Simulation summary

crystal & system & method & remark & ε_vert(0→-1) − E_VBM [eV] & vertical transition level (0 → -1), depth below the conduction band minimum [eV] \\
\hline
O₀.₆₆₆₇Si₀.₃₃₃₃ glass & H interstitial defect (Hᵢ), mean value for the sites sampled & DFT-HSE06 & this method missed its lab check; a learned potential made the glass; HSE06 spreads holes too much in silica; only 5 of 12 sites gave a value & 7.30 & 0.18 \\